{"compound": "LaNbAsO", "space_group": "P4/nmm", "method": "r²SCAN", "shortest La–O bond length [Å]": 2.37, "shortest Nb–As bond length [Å]": 2.68}
{"compound": "Pd2VSe3", "space_group": "P21/m", "method": "r2SCAN+rVV10", "shortest V–Se bond length [Å]": 2.41, "shortest Pd–Se bond length [Å]": 2.46}
{"compound": "RbScIn2Br6", "space_group": "R-3", "method": "r2SCAN+rVV10", "shortest Sc–Br bond length [Å]": 2.64, "shortest In–Br bond length [Å]": 3.16, "shortest Rb–Br bond length [Å]": 3.34}
{"compound": "SrAu2Zn", "space_group": "Pnma", "method": "r²SCAN", "shortest Au–Zn bond length [Å]": 2.64, "shortest Sr–Zn bond length [Å]": 3.21}
{"compound": "Tl2RhCl6", "space_group": "R-3", "method": "r2SCAN+rVV10", "shortest Rh–Cl bond length [Å]": 2.32, "shortest Tl–Cl bond length [Å]": 3.18}
{"compound": "YTaN2", "space_group": "R-3m", "method": "r²SCAN", "shortest Ta–N bond length [Å]": 2.21, "shortest Y–N bond length [Å]": 2.40}
{"compound": "Cs2KLuSb2", "space_group": "Ibam", "method": "r2SCAN+rVV10", "shortest Lu–Sb bond length [Å]": 2.99, "shortest K–Sb bond length [Å]": 3.48, "shortest Cs–Sb bond length [Å]": 3.86}
{"compound": "RbZnPuSe3", "space_group": "Cmcm", "method": "r2SCAN+rVV10", "shortest Zn–Se bond length [Å]": 2.42, "shortest Pu–Se bond length [Å]": 2.92, "shortest Rb–Se bond length [Å]": 3.44}
{"compound": "Y4Ag2AuGa", "space_group": "R-3m", "method": "r²SCAN", "shortest Y–Ag bond length [Å]": 3.09, "shortest Y–Au bond length [Å]": 3.11, "shortest Y–Ga bond length [Å]": 3.12}
{"compound": "AuI", "space_group": "P42/ncm", "method": "r2SCAN+rVV10", "shortest Au–I bond length [Å]": 2.63}
{"compound": "cesium thioantimonate(V)", "space_group": "Pnma", "method": "r2SCAN+rVV10", "shortest Sb–S bond length [Å]": 2.34, "shortest Cs–S bond length [Å]": 3.38}
{"compound": "C29H20CoN2O3P", "space_group": "C2", "method": "r2SCAN+rVV10", "shortest H–C bond length [Å]": 1.08, "shortest C–O bond length [Å]": 1.14, "shortest N–C bond length [Å]": 1.16, "smallest carbon–carbon separation d_min [Å]": 1.38, "shortest Co–C bond length [Å]": 1.77, "shortest C–P bond length [Å]": 1.79}